Calculated properties

We ran DFT-PBEsol on the step running along the [11̄0] direction on the (110) facet of WSi₂ (C11b structure, unreconstructed, one layer high, from the vicinal (2 2 -1) surface with terraces 15.6 Å wide, second lowest-energy edge termination in PBEsol at midway chemical potentials, whose least coordinated atom is Si with 5 neighbours, stoichiometric) (remark: the same calculation in r2SCAN+rVV10 missed its lab check; the unreconstructed terrace may be unstable against steps) and found that its step formation energy per period is 636 meV and its step formation energy per length is 140.2 meV/Å.

We ran r²SCAN-D4//ωB97X-D3(BJ) on the gas-phase dissociative ionization e⁻ + MeNHNH2 → NH2NHCH2 + H⁺ + 2 e⁻ (parent molecule: methylhydrazine) and found that its thermochemical threshold energy at 0 K is 17.31 eV.

We ran r²SCAN ΔSCF on r²SCAN+rVV10 geometries on a surface O atom (bonded to 2 Al, and to Si of the adsorbate; accepting an H bond from O; 0.1 Å above the adsorbate-free surface's top heavy atom) beside the adsorbed product of the step O-H* + Si2H6 → O-SiH3* + SiH4 on hydroxylated α-Al₂O₃(0001) surface with 15.3 bridging OH groups per nm² (0.73 nm⁻² coverage) (remark: its lab check passed, but had no case like this; the product may have lower forms) and found that its core-level O 1s binding energy (from the vacuum level of the adsorbate-free surface, calibrated to one measured line) is 535.36 eV, its core-level O 1s binding-energy shift (relative to the substrate's own line) is 1.12 eV, its initial-state part of the O 1s shift (relative to the substrate's own line) is 0.72 eV and its final-state (screening) part of the O 1s shift (relative to the substrate's own line) is 0.40 eV.

When the Si-terminated (112) slab of tetragonal MoSi₂ with Br substituted at one Si site 4.4 Å below the surface is calculated with r²SCAN+rVV10 on rescaled rev-vdW-DF2 geometries (remark: the same calculation in rev-vdW-DF2 missed its lab check on pure metals), the substitution energy (Br taken from gaseous HBr minus ½ H2, Si returned to solid Si) is 4.05 eV.

We ran TASK on LaCu₂ in P6/mmm (remark: not checked against measurements) and found that its product ρλ of resistivity and mean free path (constant mean free path, along a) is 10.1 ×10⁻¹⁶ Ω m², its product ρλ of resistivity and mean free path (constant mean free path, along c) is 15.3 ×10⁻¹⁶ Ω m² and its product ρλ of resistivity and mean free path (constant mean free path, averaged over directions) is 11.3 ×10⁻¹⁶ Ω m².

We ran r²SCAN+rVV10//rev-vdW-DF2 on SiF₂I* dissociation to SiF₂* + I* on Si-terminated RhSi(011), a MnP-type structure indexed with b < a < c (remark: not checked against measurements) and found that its reaction energy (each species adsorbed separately) is -0.44 eV.

We ran DFT-r2SCAN on B impurity at the Σ7 (321)[1̄11] symmetric tilt grain boundary of face-centered cubic Ir (substituting for Ir on the boundary plane, one solute atom per 0.83 nm²) (remark: this method missed its lab check) and found that its segregation energy from an interstitial site in bulk Ir (negative if bound) is -0.68 eV.

We ran r²SCAN+rVV10//rev-vdW-DF2 on the NiSi(201) surface in Pnma (outer planes as cut: Ni/Si/Ni/Si at depths of 0.0/0.1/0.3/0.6 Å, axes: 5.2 × 3.4 × 5.6 Å) (remark: not checked against measurements) and found that its work function is 4.95 eV. As measured, NiSi (Pnma) has a work function of 4.82 eV.

When HI* + Cl* → HCl* + I* over Ru(0001) at an Cl precoverage of 7.9 per nm² (slab area 1.02 × 10⁻¹⁴ cm² per cell) is calculated with optB88-vdW//rev-vdW-DF2 (remark: the same calculation in rev-vdW-DF2 missed its lab check on clean surfaces' barriers; the barrier may be too high, as the path starts above the reactants' lowest state), the reverse activation barrier from the separately adsorbed products is 1.42 eV.

We ran B2GP-PLYP-D3(BJ)//ωB97X-D3(BJ) on the gas-phase dissociative electron attachment e⁻ + InH(NMe2) → InH⁻ + NMe2 (remark: not checked against measurements) and found that its thermochemical threshold energy at 0 K is 0.87 eV.

When the reaction Mo(NtBu)2(NMe2)2 → Mo(NtBu)2(NMe2)* + NMe2* (Mo(NtBu)2(NMe2)2 = bis(tert-butylimido)bis(dimethylamido)molybdenum) at a full inhibitor layer of trimethoxy(propyl)silane (bound by Si(nPr)(OMe)3 → SiC5H13O2* + CH2O* + ½ H2; 2.0 per nm²), less one molecule per cell, on bare Mo(110) surface (1.54 nm² of surface per supercell) is calculated with optB88-vdW//r²SCAN+rVV10 (remark: not checked against measurements; from a constrained structure, not a true saddle; the inhibitors move aside, over an unknown barrier; the top may be a constrained point on the way into the layer), the transition-state energy (relative to the separated reactants) is 1.05 eV and the shift of the transition-state energy by the inhibitor (inhibited less uninhibited surface, each at its best site) is 5.07 eV.

When the dissociation of adsorbed CH₃C into adsorbed CH₂C and H on Ni(111) is calculated with r²SCAN+rVV10//rev-vdW-DF2 (remark: the same calculation in rev-vdW-DF2 missed its lab check), the activation barrier from the adsorbed reactant is 0.85 eV.

We ran DFT-HSE06 on the B_Ga–V_Ga pair in GaN (total magnetization (μB): 1 for q = +2, 0 for q = +1, metastable minimum for q = +1) (remark: the same atoms are lower as another defect; the spin is unsure; may be a broken-symmetry spin state) and found that its transition level above valence band (+2/+1) is 0.56 eV and its transition level below conduction band (+2/+1) is 2.65 eV.

When Ru_2/β-Si₃N₄(101̄0), NH₂ density 4.5 nm⁻², NH density 4.5 nm⁻² (lowest-energy geometry found, no chemical reaction with the support) is calculated with rev-vdW-DF2 (remark: the same calculation in r2SCAN+rVV10 missed its lab check; may include a change of the surface itself; a lower flat form between the capping groups may have been missed; rests on an intact structure that is metastable against reacting with the surface), the binding energy per atom against isolated adatoms (positive if bound) is 0.90 eV and the energy to detach one atom as an isolated adatom is 1.80 eV.

When Ca₅Pt₃ in I4/mcm (r2SCAN lattice parameters and atomic positions) is calculated with LAK + Boltzmann transport with a constant mean free path (remark: the same calculation in r2SCAN missed its lab check), the apparent carrier density from the size of the mean Hall coefficient at 295 K is 4.90 ×10²² cm⁻³ and the Hall mobility at 295 K per nm of mean free path is 0.373 cm²/(V s).

We ran HSE06 (relaxed in HSE06) on substitutional N at the O site in low-density amorphous InGaZnO₄ (ρ = 5.53 g/cm³) (site mean) (remark: a learned potential made the glass; not checked against measurements, and a related check on crystals missed) and found that its effective correlation energy U is -0.06 eV.

We ran BEEF-vdW on rescaled rev-vdW-DF2 geometries on Al_Ti in C49-TiSi₂(021) (Si termination, site depth 1.0 Å) (axes a < c < b, Al relaxes off the site) (remark: the same calculation in rev-vdW-DF2 missed its lab check on pure metals; the real surface would probably be partly covered by its own adatoms) and found that its substitution energy (Al taken from solid Al, Ti returned to solid Ti) is 2.14 eV.

When the gas-phase dissociative ionization e⁻ + Ti(SiH3)(OMe)3 → Ti(SiH3)(OMe)2⁺ (rearranged) + OCH3 + 2 e⁻ is calculated with r²SCAN-D4//ωB97X-D3(BJ) (remark: not checked against measurements; a ground state's spin is unsure), the thermochemical threshold energy at 0 K is 11.25 eV.

We ran transition-state theory on HSE06-D3(BJ)//r²SCAN+rVV10 on the reaction O-H* + MoO2Cl2 → O-MoO2Cl* + HCl at a full inhibitor layer of aniline (bound by aniline + OH* → C6H6N* + H2O; 3.4 per nm²), less one molecule per cell, on amorphous SiO₂ with 4.1 OH/nm² (in-plane cell area 1.45 nm², pressure of the gas 10 Pa) (remark: not checked against measurements; one patch of a glass that a learned potential made; the slab has a lower form; with estimated vibrations) and found that its log10 of the net rate per site in s⁻¹, ignoring competing reactions (250 °C) is -3.1, its log10 of the net rate per site in s⁻¹, ignoring competing reactions (400 °C) is -2.4 and its log10 of the net rate per site in s⁻¹, ignoring competing reactions (550 °C) is -2.0.

When interstitial H in amorphous Ga-Zn oxide (Ga:Zn = 2:1) (mean over samples) is calculated with r²SCAN + transition-state theory (remark: a learned potential made the glass; the activation energy is too high, to judge by measurements), the activation energy of the defect's diffusivity (charge +1, 100 to 400 °C) is 1.19 eV.

We ran DFT-HSE06 on a Si vacancy near the interface of SiO2 on the polar faces of 4H-SiC (3.2 Å into the 4H-SiC from interface 1, the Si face, (0001), of 4H-SiC against SiO2, at a site bonded to 4 C) (remark: one site in one model) and found that its net spin moment (charge state -4) is 0.00 μB and its shortest distance across the vacancy, C-C (charge state -4) is 3.39 Å.

We ran LAK on r²SCAN geometries on a Zn atom (bonded to 4 O; 2.51 Å from the defect) (the higher in coupling of 2 such) at interstitial H (charge -1; as a hydroxyl; nearest metals Zn at 2.5 Å, Zn at 2.5 Å, Zn at 2.6 Å, Zn at 2.6 Å and Zn at 3.1 Å) in amorphous Ga-Zn oxide (Ga:Zn = 1:5) (remark: such values missed their lab check; a learned potential made the glass; metals trap two of the electrons, and in HSE06 such forms are almost never as stable as charge +1; includes a lasting rearrangement of the glass; the sign means little, as η is near 1) and found that its quadrupole coupling C_Q of ⁶⁷Zn is 26.4 MHz.

When the aqueous cleavage of the Si-O bond of SiF-O at a corner of the cage Si4O6, whose other corners bear H (a cluster model of SiO2) by H3PO4 (with 3 extra explicit water molecules and 1 M etchant, via an associative route) is calculated with ωB97M-V/SMD//B3LYP-D4 (remark: this method missed its lab check; the change with temperature is unreliable), the Gibbs energy barrier at 80 °C (largest rise from the reactants or any minimum reached first) is 47.8 kJ/mol, the log10 of the Eyring rate per bond in s⁻¹ (80 °C, 1 mol/L of etchant) is 5.8, the Gibbs energy barrier at 160 °C (largest rise from the reactants or any minimum reached first) is 64.6 kJ/mol and the log10 of the Eyring rate per bond in s⁻¹ (160 °C, 1 mol/L of etchant) is 5.2.

We ran transition-state theory on HSE06-D3(BJ)//r²SCAN+rVV10 on MoO2Cl2 adsorbed on a full inhibitor layer of trimethoxy(propyl)silane (bound by Si(nPr)(OMe)3 + H* → SiC5H13O2* + CH4O; 2.5 per nm²), less one molecule per cell, on amorphous HfO₂ with 6.7 OH/nm² (in-plane cell area 1.19 nm², pressure of the gas 10 Pa) (remark: not checked against measurements; one patch of a glass that a learned potential made; with estimated vibrations) and found that its log10 of the equilibrium fractional coverage by the intact molecule, ignoring reactions (400 °C) is -0.8.